## SrPd2As2 [I4/mmm]
HSE12s results
average DOS within approximately ±0.2 eV of the Fermi level: 0.319 states/eV per atom

## Cd$_{2}$Mn$_{5}$Te$_{7}$ [R3m]
MACE-MPA-0 (machine-learned potential) results
remark: not the ground state
V/N: 34 Å³ per atom

## NaAg$_{2}$BiBr$_{6}$ [R3]
DFT-r2SCAN results
remark: doubtful
direction-averaged hole mass m$_{h}$ (harmonic mean): 1.175 mₑ

## Li4AgNI2 [Immm]
DFT-HSE06 results
formation energy per atom: -0.8 eV/atom

## Ga$_{2}$SeTe$_{2}$ [Imm2]
DFT (LDA) results
formation energy per atom: -0.4 eV/atom

## CaNiSn [P4/nmm], lattice parameters set to CaNiGe values
PET-OMat-S (machine-learned potential) results
lowest q = 0 optical phonon frequency ν$_{opt}$ (minus sign if imaginary): 54.24 1/cm

## CaZn$_{3}$SSe$_{3}$ [P3m1]
DFT-r2SCAN results
remark: without LO-TO splitting
maximum zone-center phonon frequency (no LO-TO splitting): 324 1/cm

## Pt$_{5}$Pd [Cmmm], [001]–[100] shear strain: +1.5%
DFT-r2SCAN results
average DOS within approximately ±0.2 eV of the Fermi level: 1.708 states/eV per atom
strain energy per atom: 0.716 meV/atom
shear stress τ: 1.036 GPa